Computed values

Ta₇Al in Im3̄m; r²SCAN; compression modulus 197 GPa
Co(H₂PO₂)Cl·H₂O in Pbca; r²SCAN; compression modulus 21 GPa
CsCuO in I4/mmm; r2SCAN+rVV10; compression modulus 30 GPa
PbCu2SiS4 in P3221; r2SCAN+rVV10; compression modulus 68 GPa
Dy2Cu12Ga5 in R-3m; r²SCAN; compression modulus 124 GPa
ordered Hf₀.₅Zr₀.₅S₃ in Pm; r2SCAN+D4; compression modulus 40 GPa
YHf2N3 in P-3m1; r2SCAN+rVV10; compression modulus 246 GPa
Ag₂CuPS₄ in Pmn2₁; r²SCAN; compression modulus 65 GPa
Y₄ThN₄ in I4/m; r²SCAN; compression modulus 129 GPa
Gd₃(BO₃)₂F₃ in C2/c; r²SCAN; compression modulus 137 GPa
half-Heusler LiMgBi in F-43m; r²SCAN; compression modulus 35 GPa
Ag₁₆Sn₇TaTe₈S₁₆ in P1; r2SCAN+rVV10; compression modulus 37 GPa
Y5S2 in C2/c; r²SCAN; compression modulus 56 GPa
Bi₇NbAs₈S₂₄ in P1; r2SCAN+rVV10; compression modulus 42 GPa
L12 Pd₃Sn; r2SCAN+rVV10; compression modulus 177 GPa
Sm₂MnTiO₆ in P2₁/c; r2SCAN+U; compression modulus 173 GPa
Ni8GaAs2 in Immm; r2SCAN+rVV10; compression modulus 198 GPa
NaTa₃O₈ in C2/c; r²SCAN; compression modulus 128 GPa
InGaSe3 in P61; r2SCAN+rVV10; compression modulus 33 GPa
ScAuGe in P63mc; PBEsol; compression modulus 114 GPa
Ni₄GeB in P2₁/m; r²SCAN; compression modulus 203 GPa
CdV₂O₄ in I4₁/a; r2SCAN+U; compression modulus 173 GPa
Mg(BF₄)F in C2/c; r²SCAN; compression modulus 33 GPa
BaSr₂O₃ in Immm; r2SCAN+rVV10; compression modulus 89 GPa